{"formula": "NiNbGe", "sg": "I4/mmm, No. 139", "xc": "DFT-r2SCAN", "electric field gradient (EFG) V_zz at niobium nuclei [×10²¹ V/m²]": -4.07, "η_Q(Nb)": 0.00, "Nb quadrupolar coupling constant C_Q (absolute value) [MHz]": 31.5, "highest pure quadrupole resonance frequency of niobium [MHz]": 5.24, "electric field gradient (EFG) V_zz at nickel nuclei [×10²¹ V/m²]": -2.70, "η_Q(Ni)": 0.52}
{"formula": "fresnoite-type V3Rb2O8", "xc": "r²SCAN+U", "density of states effective mass for electrons [m₀]": 9.1, "effective density of states in the conduction band at room temperature [per cm³]": 6.9e+20, "energy separation to the next conduction band of the same spin [eV]": 0.00, "separation between the spin-up and spin-down conduction band minima [eV]": 0.04, "effective mass (holes) [m₀]": 7.7, "m_h* (DOS) [m₀]": 6.3}